DFT results

- (010)-oriented As1 S2 Sn6 Te3 surface (C2/m, monoclinic), 12.7 Å thick film: HSE06 WF 4.7 eV
- (110)-oriented Al1 Co1 Ti1 V1 surface (F4̄3m, cubic), 6.3 Å thick film: r²SCAN (remark: doubtful) WF 4.4 eV
- (110)-oriented Ag1 Al2 V1 surface (P4/mmm, tetragonal), 9.7 Å thick film: HSE12s WF 4.4 eV
- (112̄0)-oriented ordered Ta₀.₅Nb₀.₅C surface (R3m, rhombohedral), 9.3 Å thick film: N12 WF 3.6 eV
- Hf2C (R-3m), (11-20) surface, 4.9 Å film: r²SCAN WF 3.3 eV
- (110)-oriented Co4 Ni1 Pd1 surface (Amm2, orthorhombic), 5.4 Å thick film: HSE06 WF 4.3 eV
- Ta2WGe3Si3 (C2), (001) surface, 13.2 Å film: r2SCAN+D3(BJ) WF 4.2 eV
- (101̄1)-oriented Ni2 Ti2 Zn3 surface (R3̄m, rhombohedral), 10.7 Å thick film: vdW-DF2 WF 3.7 eV
- (101̄0)-oriented Nb5 Ta4 surface (P3̄m1, trigonal), 8.0 Å thick film: HSE06 WF 3.8 eV
- Bi1 Ni1 Sn1, (112̄0) thin film, slab thickness of about 8 Å, indexed in the ordered cell, Sn atoms nearest the surface replaced with Pb: vdW-DF-cx WF 4.0 eV
- (100)-oriented Ge2 Lu1 Mn2 surface (I4/mmm, tetragonal), 7.7 Å thick film: HSE06 (remark: doubtful) WF 4.5 eV
- (100)-oriented P1 Te1 U1 surface (I4/mmm, tetragonal), 4.0 Å thick film: HSE06 (remark: doubtful) WF 4.5 eV
- (110)-oriented Co1 Ge1 Ru1 Ti1 surface (F4̄3m, cubic), 8.4 Å thick film: WC WF 4.4 eV
- (110)-oriented Ir1 Pt1 Sc2 surface (P4/mmm, tetragonal), 9.1 Å thick film: r²SCAN WF 4.0 eV
- (101̄1)-oriented Ir2 Rh1 surface (P3̄m1, trigonal), 11.0 Å thick film: HSE06 WF 5.3 eV
- (010)-oriented Nb3 Ru1 surface (Cmcm, orthorhombic), 9.0 Å thick film: PBEsol WF 4.4 eV